Computed values

gas-phase dissociative ionization e⁻ + AlMe(OH2) → AlMe + H2O⁺ + 2 e⁻ | B2GP-PLYP-D3(BJ)//ωB97X-D3(BJ) (remark: not checked against measurements) | thermochemical threshold at 0 K: 12.74 eV
electron-impact fragmentation of PH₂(NH₂) gas into the positive ion PH₂⁺ and the negative ion NH₂⁻ | B2GP-PLYP-D3(BJ)//ωB97X-D3(BJ) (remark: not checked against measurements) | thermochemical threshold at 0 K: 12.28 eV
gas-phase DEA reaction TiF₃(NH₃) + e⁻ → TiF₂(NH₃) + F⁻ | ωB97M-V//ωB97X-D3(BJ) (remark: not checked against measurements) | thermochemical threshold at 0 K: 2.77 eV
the gas-phase dissociative electron attachment e⁻ + CF3OO → CF3O⁻ + O, parent molecule: trifluoromethylperoxyl radical | PBE0-D3(BJ)//ωB97X-D3(BJ) (remark: not checked against measurements) | thermochemical threshold at 0 K: -1.70 eV
gas-phase dissociative ionization e⁻ + ScHEt2 → ScEt2 + H⁺ + 2 e⁻ | r²SCAN-D4//ωB97X-D3(BJ) (remark: not checked against measurements) | thermochemical threshold at 0 K: 16.81 eV
gas-phase dissociative ionization e⁻ + SiH3(CH2Ph) → SiH2(CH2Ph)⁺ (rearranged) + H + 2 e⁻ | CCSD(T)//ωB97X-D3(BJ) (remark: not checked against measurements) | thermochemical threshold at 0 K: 10.34 eV
gas-phase dissociative electron attachment e⁻ + Ru(CO)2(PMe3) → Ru(CO)2⁻ + PMe3 | ωB97M-V//ωB97X-D3(BJ) (remark: not checked against measurements) | thermochemical threshold at 0 K: 0.65 eV
gas-phase dissociative ionization e⁻ + ZrCl3(dmp) → ZrCl3 + dmp⁺ (rearranged) + 2 e⁻, dmp: 3-dimethylaminopropyl | B2GP-PLYP-D3(BJ)//ωB97X-D3(BJ) (remark: not checked against measurements) | thermochemical threshold at 0 K: 8.81 eV
the gas-phase dissociative ionization e⁻ + GeCl2(OH)2 → GeCl2(OH) + OH⁺ + 2 e⁻ | B2GP-PLYP-D3(BJ)//ωB97X-D3(BJ) (remark: not checked against measurements) | thermochemical threshold at 0 K: 17.18 eV
the gas-phase dissociative ionization e⁻ + WOCl → WCl + O⁺ + 2 e⁻ | PBE0-D3(BJ)//ωB97X-D3(BJ) (remark: not checked against measurements) | thermochemical threshold at 0 K: 21.17 eV
the gas-phase dissociative electron attachment e⁻ + CH2=CF → C2HF + H⁻, parent molecule: 1-fluorovinyl radical | r²SCAN-D4//ωB97X-D3(BJ) (remark: not checked against measurements) | thermochemical threshold at 0 K: 1.79 eV
the gas-phase dissociative electron attachment e⁻ + ZnMePh → ZnMe⁻ + Ph | PBE0-D3(BJ)//ωB97X-D3(BJ) (remark: not checked against measurements) | thermochemical threshold at 0 K: 2.65 eV
gas-phase dissociative ionization e⁻ + InMe3(OH2) → InMe3⁺ + H2O + 2 e⁻ | r²SCAN-D4//ωB97X-D3(BJ) (remark: not checked against measurements) | thermochemical threshold at 0 K: 8.20 eV
dissociative ionization of gaseous SiHBr into SiBr + H⁺ + 2 e⁻ by electron impact | CCSD(T)//ωB97X-D3(BJ) (remark: not checked against measurements) | thermochemical threshold at 0 K: 16.68 eV
gas-phase dissociative ionization e⁻ + ZnEt2(OH2) → ZnEt(OH2) + C2H5⁺ + 2 e⁻ | B2GP-PLYP-D3(BJ)//ωB97X-D3(BJ) (remark: not checked against measurements) | thermochemical threshold at 0 K: 10.93 eV
gas-phase dissociative electron attachment e⁻ + TiCl2(NMe2)2 → TiCl2(NMe2) + NMe2⁻ | B2GP-PLYP-D3(BJ)//ωB97X-D3(BJ) (remark: not checked against measurements) | thermochemical threshold at 0 K: 2.96 eV
the gas-phase dissociative electron attachment e⁻ + Ge(OH)3 → Ge(OH)2 + OH⁻ | CCSD(T)//ωB97X-D3(BJ) (remark: not checked against measurements) | thermochemical threshold at 0 K: 0.30 eV
dissociative attachment process e + SiFBrI → F + SiBrI⁻ in the gas phase | PBE0-D3(BJ)//ωB97X-D3(BJ) (remark: not checked against measurements) | thermochemical threshold at 0 K: 2.95 eV
gas-phase dissociative ionization e⁻ + TaF5(NHMe2) → TaF5 + HNMe2⁺ + 2 e⁻ | B2GP-PLYP-D3(BJ)//ωB97X-D3(BJ) (remark: not checked against measurements) | thermochemical threshold at 0 K: 9.77 eV
the gas-phase dissociative ionization e⁻ + GeHEt3 → GeEt3 + H⁺ + 2 e⁻ | ωB97M-V//ωB97X-D3(BJ) (remark: not checked against measurements) | thermochemical threshold at 0 K: 17.06 eV
gas-phase dissociative electron attachment e⁻ + SnMe2Et → SnMeEt + CH3⁻ | CCSD(T)//ωB97X-D3(BJ) (remark: not checked against measurements) | thermochemical threshold at 0 K: 1.60 eV
the gas-phase dissociative ionization e⁻ + Ru(allyl)Br(CO) → Ru(allyl)(CO) + Br⁺ + 2 e⁻ | PBE0-D3(BJ)//ωB97X-D3(BJ) (remark: not checked against measurements) | thermochemical threshold at 0 K: 15.22 eV
gas-phase dissociative electron attachment e⁻ + Zr(MeCp)Me(OMe) → ZrMe(OMe) + MeCp⁻ | r²SCAN-D4//ωB97X-D3(BJ) (remark: not checked against measurements; a ground state's spin is unsure) | thermochemical threshold at 0 K: 2.89 eV
gas-phase dissociative electron attachment e⁻ + Zr(NMe2)(OH)3 → Zr(OH)3⁻ + NMe2 | r²SCAN-D4//ωB97X-D3(BJ) (remark: not checked against measurements) | thermochemical threshold at 0 K: 3.28 eV
electron-impact ion-pair formation from gas-phase CH₂FCF₂ producing CF₂⁻ and CH₂F⁺, parent molecule: 1,1,2-trifluoroethyl radical | r²SCAN-D4//ωB97X-D3(BJ) (remark: not checked against measurements) | thermochemical threshold at 0 K: 11.39 eV
gas-phase ion-pair formation e⁻ + SnMe2Br2 → SnMe2Br⁺ + Br⁻ + e⁻ | PBE0-D3(BJ)//ωB97X-D3(BJ) (remark: not checked against measurements) | thermochemical threshold at 0 K: 7.09 eV
the gas-phase dissociative electron attachment e⁻ + GaBrI → GaI⁻ + Br | CCSD(T)//ωB97X-D3(BJ) (remark: not checked against measurements) | thermochemical threshold at 0 K: 1.09 eV
the gas-phase ion-pair formation e⁻ + Zn(OSiMe3) → Zn⁺ + OSiMe3⁻ + e⁻ | r²SCAN-D4//ωB97X-D3(BJ) (remark: not checked against measurements) | thermochemical threshold at 0 K: 8.71 eV
gas-phase dissociative ionization e⁻ + Fe(CO)3(NCMe) → Fe(CO)2(NCMe)⁺ + CO + 2 e⁻, NCMe: acetonitrile | PBE0-D3(BJ)//ωB97X-D3(BJ) (remark: not checked against measurements) | thermochemical threshold at 0 K: 7.37 eV
gas-phase dissociative ionization e⁻ + MeOCH2CH2OMe → CH3OCH2CH2⁺ (rearranged) + OCH3 + 2 e⁻, parent molecule: 1,2-dimethoxyethane | CCSD(T)//ωB97X-D3(BJ) | thermochemical threshold at 0 K: 9.59 eV
CF⁻ + CF₂C fragmentation channel in DEA to gaseous C₃F₃, parent molecule: trifluoropropargyl radical | CCSD(T)//ωB97X-D3(BJ) (remark: not checked against measurements) | thermochemical threshold at 0 K: 4.71 eV
the gas-phase dissociative electron attachment e⁻ + LaCp → La + Cp⁻ | ωB97M-V//ωB97X-D3(BJ) (remark: not checked against measurements; a ground state's spin is unsure; spin-contaminated; an atom's spin-orbit lowering may be too small) | thermochemical threshold at 0 K: 2.30 eV